When Be in an interstitial position in Ta6CN2 (P-31m, trigonal) is calculated with r²SCAN, the binding energy of one added Be atom is -1.82 eV, the volume that one added Be atom takes up is 6.6 Å³ and the change of the cell's net moment with one Be atom added is 0.00 μB.

We ran r²SCAN on Be in an interstitial position in intermetallic Ta2Nb3 (Fmmm, orthorhombic) and found that its binding energy of one added Be atom is -1.93 eV, its volume that one added Be atom takes up is 14.2 Å³ and its change of the cell's net moment with one Be atom added is 0.00 μB.

When Be in an interstitial position in Ti2GeSi (P21/m, monoclinic) is calculated with r²SCAN, the binding energy of one added Be atom is -1.83 eV, the volume that one added Be atom takes up is 8.6 Å³ and the change of the cell's net moment with one Be atom added is 0.00 μB.

When Be in an interstitial position in MAX-phase GaTa2C is calculated with r²SCAN, the binding energy of one added Be atom is -0.46 eV, the volume that one added Be atom takes up is 2.7 Å³ and the change of the cell's net moment with one Be atom added is 0.00 μB.

When interstitial Be in Ni7PtSi8 (P-1) is calculated with r²SCAN (remark: sensitive to the k-mesh), the binding energy of one added Be atom is -0.94 eV.

When Be in an interstitial position in zirconium titanium nitride (Zr3TiN4) (R-3m, rhombohedral) is calculated with r²SCAN, the binding energy of one added Be atom is -2.99 eV, the volume that one added Be atom takes up is 8.7 Å³ and the change of the cell's net moment with one Be atom added is 0.00 μB.

When Be in an interstitial position in intermetallic MnFe7 (I4/mmm, tetragonal) is calculated with r²SCAN, the binding energy of one added Be atom is -1.86 eV, the volume that one added Be atom takes up is 12.2 Å³ and the change of the cell's net moment with one Be atom added is -0.19 μB.

We ran r²SCAN on Be in an interstitial position in zirconium tantalum carbide (Zr2Ta2C3) (C2/m, monoclinic) and found that its binding energy of one added Be atom is -1.32 eV, its volume that one added Be atom takes up is 4.9 Å³ and its change of the cell's net moment with one Be atom added is 0.00 μB.

We ran r²SCAN on Be in an interstitial position in theta-tantalum nitride and found that its binding energy of one added Be atom is -3.47 eV, its volume that one added Be atom takes up is 6.1 Å³ and its change of the cell's net moment with one Be atom added is 0.00 μB.

We ran r²SCAN on interstitial Be in AlHf4N3 (P63/mmc) and found that its binding energy of one added Be atom is -0.27 eV, its volume that one added Be atom takes up is 2.0 Å³ and its change of the cell's net moment with one Be atom added is 0.00 μB.